Computed values

* zinc-blende SiGe [F-43m], B on Si's site next to a vacancy of Si, an ordered alloy, charge -1, Cs symmetry: PBEsol at r²SCAN's lattice (remark: another spin is lower in r2SCAN) ⟨d(B–Ge)⟩ (defect B, 3 neighbors, 64-site cell, 1 k-point) 2.122 Å